formula	symmetry	system	method	remark	result
bixbyite In₂O₃	-	substitutional Sc impurity at the In site, 0 charge state, on the indium site with 6 oxygen neighbors between 2.13 and 2.23 Å	r2SCAN	such values missed their lab check, which had only other elements	initial-state In 3d core-level binding-energy shift relative to the perfect crystal, averaged over 2 atoms 3.3 Å from the defect center 0.01 eV; initial-state In 3d core-level binding-energy shift relative to the perfect crystal, averaged over 4 atoms 3.4 Å from the defect center -0.01 eV; initial-state In 3d core-level shift ΔEB with respect to the perfect crystal for the atom at 3.8 Å from the defect centre 0.00 eV
zincblende InP	F4̄3m	vacancy-H pair (V_P–Hᵢ), charge state +2	r2SCAN	such values missed their lab check, which had only other elements; one k-point can split like atoms by about 0.3 eV	initial-state In 3d core-level shift ΔEB with respect to the perfect crystal for the atom at 2.1 Å from the defect centre 0.52 eV; initial-state In 3d core-level binding-energy shift relative to the perfect crystal, averaged over 2 atoms 3.0 Å from the defect center 1.12 eV; initial-state In 3d core-level shift ΔEB with respect to the perfect crystal for the atom at 3.1 Å from the defect centre 1.14 eV; initial-state P 2p core-level binding-energy shift relative to the perfect crystal, averaged over 3 atoms 3.9 Å from the defect center 0.40 eV; initial-state P 2p core-level binding-energy shift relative to the perfect crystal, averaged over 5 atoms 4.2 Å from the defect center 0.60 eV; initial-state P 2p core-level binding-energy shift relative to the perfect crystal, averaged over 3 atoms 4.4 Å from the defect center 0.65 eV
InGaZnO4	P2/m	vacancy of In next to a vacancy of O, Ga and Zn ordered in rows, charge -1, on the O site with 1 Zn at 1.98 Å and 3 In at 2.15 to 2.17 Å and the In site with 6 O at 2.15 to 2.21 Å	r2SCAN	such values missed their lab check, which had only other elements	initial-state In 3d core-level binding-energy shift relative to the perfect crystal, averaged over 2 atoms 2.7 Å from the defect center 0.15 eV; initial-state Zn 2p core-level shift ΔEB with respect to the perfect crystal for the atom at 2.9 Å from the defect centre 0.48 eV; initial-state In 3d core-level binding-energy shift relative to the perfect crystal, averaged over 2 atoms 3.4 Å from the defect center -0.59 eV; initial-state In 3d core-level binding-energy shift relative to the perfect crystal, averaged over 2 atoms 4.1 Å from the defect center -0.82 eV